Compound; Symmetry; Case; Functional; Result
CdLiPO4; C2; Ag substituting for Cd, under +1.6% of biaxial strain in the (110) plane, 1 in 5; DFT-PBE; "net magnetic moment of the simulation cell (spin only) 1 μB; largest single-site spin moment (m_max) 0.378 μB"
CdHgSSe; P3m1; neutral Li interstitial, 36-atom cell; DFT-r2SCAN; max. displacement of host atoms 0.270 Å